{"compound": "(010)-oriented Nb3WMo6 surface", "space_group": "P21/m", "system": "4.5 Å slab", "method": "HSE12s", "remark": "doubtful: it includes the strain energy of another functional's geometry", "E_surf [J/m²]": 3.14}
{"compound": "(110)-oriented Heusler NbNi2Sn surface", "system": "13.0 Å slab", "method": "PET-OMat-S (machine-learned potential)", "E_surf [J/m²]": 1.28}
{"compound": "(110)-oriented NbVMo2 surface", "space_group": "Fm-3m", "system": "6.6 Å slab", "method": "GGA-PBEsol", "E_surf [J/m²]": 3.00}
{"compound": "(11-20)-oriented AgInSe2 surface", "space_group": "R3m", "system": "8.6 Å slab", "method": "r²SCAN+D3(BJ)", "E_surf [J/m²]": 0.33}
{"compound": "(100)-oriented ScRhPtIn surface", "space_group": "I-4m2", "system": "6.4 Å slab", "method": "r²SCAN+D3(BJ)-ATM", "remark": "doubtful: it includes the strain energy of another functional's geometry", "E_surf [J/m²]": 1.79}
{"compound": "(10-11)-oriented Cu7In6 surface", "space_group": "R-3m", "system": "8.9 Å slab", "method": "HSE", "remark": "doubtful: it includes the strain energy of another functional's geometry", "E_surf [J/m²]": 0.65}
{"compound": "(010)-oriented ordered In0.5Ga0.5P0.75As0.25 surface", "space_group": "Cm", "system": "10.1 Å slab", "method": "PET-OMat-S (machine-learned potential)", "E_surf [J/m²]": 0.50}
{"compound": "Al2BP2As", "space_group": "P3m1", "system": "(11-20) surface, 3.7 Å film", "method": "GGA-PBEsol", "E_surf [J/m²]": 0.71}
{"compound": "(110)-oriented Sr5MgIn4 surface", "space_group": "P4/mmm", "system": "11.4 Å slab", "method": "r²SCAN", "E_surf [J/m²]": 0.57}
{"compound": "(110)-oriented fcc Pt surface", "system": "9.7 Å slab", "method": "HSE", "remark": "doubtful: it includes the strain energy of another functional's geometry", "E_surf [J/m²]": 1.91, "observed": "Pt (Fm-3m): mean surface energy 2.28 J/m² (at the melting point)"}
{"compound": "(010)-oriented Y2PdCuAl4 surface", "space_group": "Amm2", "system": "6.4 Å slab", "method": "HSE", "remark": "doubtful: it includes the strain energy of another functional's geometry", "E_surf [J/m²]": 1.60}
{"compound": "(111)-oriented Ni2As surface", "space_group": "Fm-3m", "system": "6.2 Å slab", "method": "GGA-PBEsol", "E_surf [J/m²]": 0.62}
{"compound": "(010)-oriented BaMg5Ga2 surface", "space_group": "Immm", "system": "12.2 Å slab", "method": "HSE12", "remark": "doubtful: it includes the strain energy of another functional's geometry", "E_surf [J/m²]": 0.71}
{"compound": "(110)-oriented Rb2NaRhF6 surface", "space_group": "Fm-3m", "system": "6.0 Å slab", "method": "HSE", "E_surf [J/m²]": 0.44}
{"compound": "(100)-oriented Y3Ni2Si2 surface", "space_group": "Immm", "system": "4.0 Å slab", "method": "GGA-PBEsol", "E_surf [J/m²]": 1.59}
{"compound": "(0001)-oriented Co3Zn2Ge2 surface", "space_group": "R-3m", "system": "6.4 Å slab", "method": "r²SCAN", "E_surf [J/m²]": 1.49}
{"compound": "KPrO2", "space_group": "R-3m", "system": "(11-20) surface, 3.6 Å film", "method": "r²SCAN", "E_surf [J/m²]": 0.64}
{"compound": "(100)-oriented Co2AgCu surface", "space_group": "I4/mmm", "system": "8.9 Å slab", "method": "DFT-LDA", "remark": "doubtful: it includes the strain energy of another functional's geometry", "E_surf [J/m²]": 2.06}
{"compound": "(100)-oriented LaRhNiP2 surface", "space_group": "P4/nmm", "system": "8.1 Å slab", "method": "r²SCAN", "E_surf [J/m²]": 1.12}
{"compound": "HfZrTi2N4", "space_group": "P4mm", "system": "(110) surface, 8.8 Å film", "method": "MS-B86bl", "remark": "doubtful: it includes the strain energy of another functional's geometry", "E_surf [J/m²]": 1.29}
{"compound": "Y2CoSi2", "space_group": "C2/m", "system": "(010) surface, 4.1 Å film", "method": "GGA-PBEsol", "E_surf [J/m²]": 1.77}
{"compound": "(100)-oriented ScMo5 surface", "space_group": "Cmmm", "system": "11.1 Å slab", "method": "MACE-MPA-0 (machine-learned potential)", "E_surf [J/m²]": 2.39}
{"compound": "(110)-oriented TaAu4 surface", "space_group": "I4/mmm", "system": "6.2 Å slab", "method": "EAM (force field)", "E_surf [J/m²]": 1.14}
{"compound": "Li2Ba2ZrS5", "space_group": "C2/m", "system": "(010) surface, 6.0 Å film", "method": "r²SCAN", "E_surf [J/m²]": 0.79}